| crystal | space group | functional | spectral width of the hyperbolic regime [eV] | average interband contribution to Im(ε) in the 800–2500 nm range |
|---|---|---|---|---|
| SrIrAl5 | P4/mmm | r2SCAN meta-GGA | 0.00 | 27 |
| tetragonal CaScRh | P4/nmm | r2SCAN meta-GGA | 0.00 | 36 |
| YMg2Pt2 | Cmc21 | r2SCAN meta-GGA | 0.00 | 47 |
| tetragonal GdC2 | - | r2SCAN meta-GGA | 0.00 | 13 |
| La2Ag3Al | Cm | r2SCAN meta-GGA | 0.00 | 48 |
| tetragonal Sr2RhAu3Ga4 | P-4m2 | r2SCAN meta-GGA | 0.00 | 43 |
| orthorhombic LaAuIn | Pnma | r2SCAN meta-GGA | 0.00 | 31 |
| tetragonal Ca2Au4ZnAl3 | P-4m2 | r2SCAN meta-GGA | 0.00 | 43 |
| tetragonal Rh4Pt2Sn2B | I4/mmm | r2SCAN meta-GGA | 0.00 | 32 |
| tetragonal Pd2NbIn | P4/mmm | r2SCAN meta-GGA | 0.00 | 26 |
| orthorhombic LaMg5In7 | Imm2 | r2SCAN meta-GGA | 0.00 | 68 |
| orthorhombic Sr3Au3Al2 | Cmcm | r2SCAN meta-GGA | 0.00 | 37 |
| trigonal Mn2Fe7 | P-3m1 | r2SCAN meta-GGA | 0.00 | 26 |
| trigonal Li3Ag4Zn2 | P-3m1 | r2SCAN meta-GGA | 0.00 | 34 |
| hexagonal SrPt3Al2 | P6/mmm | r2SCAN meta-GGA | 0.00 | 38 |
| Y5Mg4Ru4 | I4/m | r2SCAN meta-GGA | 0.00 | 42 |
| tetragonal TiCu2Zn3 | P4/mmm | r2SCAN meta-GGA | 0.00 | 39 |
| MgCu2Al5 | Immm | r2SCAN meta-GGA | 0.00 | 72 |
| orthorhombic Sc3ZnO | Cmcm | r2SCAN meta-GGA | 0.00 | 30 |
| La2Rh3IrGe4 | P-4m2 | r2SCAN meta-GGA | 0.00 | 38 |
| SrSc4Ag5 | P4/mmm | r2SCAN meta-GGA | 0.00 | 22 |
| Ca2Rh2Zn | C2/c | r2SCAN meta-GGA | 0.00 | 28 |
| orthorhombic SrRu2Ga3 | Cmcm | r2SCAN meta-GGA | 0.00 | 37 |
| tetragonal Pa2Os2In | P4/mbm | r2SCAN meta-GGA | 0.00 | 61 |
| monoclinic Pt2GaBi | P21/m | r2SCAN meta-GGA | 0.00 | 44 |
| monoclinic Sc3Hf2NbN6 | C2/m | r2SCAN meta-GGA | 0.00 | 28 |
| Na2PdPtIn4 | Amm2 | r2SCAN meta-GGA | 0.00 | 33 |
| orthorhombic SrMgIn2 | Pnma | r2SCAN meta-GGA | 0.00 | 36 |
| trigonal Au4In3Sb3 | P3m1 | r2SCAN meta-GGA | 0.00 | 71 |
| GaSn5 | Cmmm | r2SCAN meta-GGA | 0.00 | 44 |
| orthorhombic ScMg2Pt | Cmcm | r2SCAN meta-GGA | 0.00 | 38 |
| tetragonal Nb2NiSn | P4/mmm | r2SCAN meta-GGA | 0.00 | 38 |